| Crystal | Space group | System | Method | Remark | Result | measured |
|---|---|---|---|---|---|---|
| TiNb₃Ru₆Al₂ | P3̄m1 | - | GGA-PBE | doubtful: it includes the strain energy of another functional's geometry | formation energy -0.59 eV per atom | - |
| gallium(III) selenide | P6₁22 | at a pressure of 6 GPa | HSE06@PBE | - | theoretical band gap 1.92 eV | Ga2Se3 (phase not stated) at ambient pressure: band gap = 1.9 eV |
| Na₄PbCTe | R3m | - | PBEsol+D3(BJ) | - | electron effective mass 0.95 electron masses | - |
| orthorhombic Ag2SO4 | Fddd | -3% biaxial strain in the (100) plane, other dimensions held | mBJ | - | electron effective mass 0.55 electron masses | - |
| GeC₇ | P4̄3m | +1% biaxial strain parallel to (001) | HSEsol | - | theoretical band gap 3.05 eV | - |
| Hf2W5N7 | C2/m | on the lattice of Hf2Nb5N7 | r²SCAN | - | density of states within about 0.4 eV of the Fermi level 0.257 states/eV per atom | - |
| Ti₂CoCu | P4/mmm | - | EAM (force field) | - | volume 14.4 Å³ per atom | - |
| MnCl2 | - | sheet | LDA+U | - | lowest optical phonon at the zone centre (negative if imaginary) 148.6 cm⁻¹ | - |
| InGaO₃ | R3c | - | SevenNet-l3i5 (machine-learned potential) | - | formation energy -1.67 eV per atom | - |
| ZrTiSi4 | Amm2 | - | PET-MAD-S 1.6 (machine-learned potential) | - | volume 15.4 Å³ per atom | - |
| molybdenum diselenide | - | 2D sheet | MS2 | - | ionization energy 5.48 eV | - |
| GaTeCl | - | 2D sheet | r²SCAN | - | ionization energy 6.88 eV | - |
| Ni₆InAs | P4/mmm | -0.5% biaxial strain parallel to (001) | GGA-PBE | - | lattice constant a 3.653 Å; lattice constant c 7.348 Å; density 9.176 g/cm³; mean distance to the nearest neighbour 2.528 Å; shortest distance from In to its first shell of neighbours 2.583 Å; longest distance from In to its first shell of neighbours 2.674 Å | - |
| rubidium tetrachlorocuprate | Cmce | +2% biaxial strain parallel to (001) | vdW-DF-cx | - | magnetic moment 0.13 μB per atom | - |
| CsRbVO3 | Cmce | - | r²SCAN | - | largest spin moment on one atom 0.840 μB | - |
| Co₄NiSi₁₀ | R3̄m | -3% biaxial strain parallel to (101̄0) | GGA-PBE | - | lattice constant a 3.846 Å; lattice constant c 45.14 Å; density 5.110 g/cm³; mean distance to the nearest neighbour 2.267 Å; shortest distance from Si to its first shell of neighbours 2.238 Å; longest distance from Si to its first shell of neighbours 2.736 Å | - |